Crystal; Case; Functional; Remark; Result
CH3CO* → CH3* + CO* on Rh(100); -; rev-vdW-DF2; this method missed its lab check; activation barrier relative to the adsorbed reactant 1.07 eV
the reaction HCOOH* → COOH* + H* on Ir(211) precovered with 9.1 CO per nm²; 1.09 nm² cell; r2SCAN+rVV10//rev-vdW-DF2; the same calculation in rev-vdW-DF2 missed its lab check on clean surfaces' barriers; "activation barrier relative to the adsorbed reactant 0.74 eV; reverse barrier height, Eb,rev, from products at infinite separation on the surface 1.29 eV"
the reaction Si3H8* → SiH3SiHSiH3* + H* on Si-terminated tetragonal MoSi2(112) precovered with 14.5 F per nm²; 1.24 nm² cell; r2SCAN+rVV10//rev-vdW-DF2; "the same calculation in rev-vdW-DF2 missed its lab check on clean surfaces' barriers; the surface itself rearranges; the layer rearranges into a lower form than its reference; the layer has a lower arrangement that the search missed; counts from the reactant's rearranged layer; may include a further rebuilding of the surface"; activation barrier relative to the adsorbed reactant 1.25 eV
decomposition of surface-bound Si3H8 to surface-bound SiH3SiH2SiH2 and H on Si-terminated MnP-type RhSi(011) (b < a < c) bearing a Cl precoverage of 8.8 per nm²; surface cell area 1.58 nm²; RPBE//rev-vdW-DF2; "the barrier may be too low, as DFT didn't follow the whole path; the reactant is unbound in this method, so this means little"; activation barrier relative to the adsorbed reactant 0.04 eV
surface reaction SiH3N(CH3)2* → N(CH3)2* + SiH3* over Si-terminated C54-phase TiSi2(111) pre-covered by 1.7 adsorbed C6H6 per square nanometre; surface cell area 1.82 nm²; RPBE//rev-vdW-DF2; the barrier may be too high, as the path starts above the reactants' lowest state; activation barrier relative to the adsorbed reactant 0.35 eV
the reaction Ru(acac)3* → Ru(CH3C(O)CC(CH3)O)(acac)2* + H* on Al-terminated RuAl(100) precovered with 1.9 CH3CH(CH2)CH3 per nm²; 1.61 nm² cell, acac: acetylacetonate; rev-vdW-DF2; this method missed its lab check on clean surfaces' barriers; "activation barrier relative to the adsorbed reactant 2.27 eV; coverage-induced shift of the transition-state energy from its clean-surface value, both relative to the gas phase 0.11 eV"
decomposition of surface-bound HCOOH to surface-bound HCOO and H on Ru(0001) with 9.8 coadsorbed O atoms per nm²; surface cell area 1.02 nm²; RPBE//rev-vdW-DF2; -; "activation barrier relative to the adsorbed reactant 0.79 eV; reverse barrier height, Eb,rev, from products at infinite separation on the surface 0.92 eV; coverage-induced shift of the transition-state energy from its clean-surface value, both relative to the gas phase 0.48 eV"
the reaction MoO(acac)2(OH)* → MoO2(acac)2* + H* on Mo(111); acac: acetylacetonate; rev-vdW-DF2; "this method missed its lab check; close to its periodic image, so may depend on the cell's size; the barrier may be far too high, as the path may not begin at the reactant's lowest pose"; activation barrier relative to the adsorbed reactant 1.75 eV